DFT-r2SCAN gives cubic SrSeF6 (Fm-3m) an E_form of -2.6 eV/atom.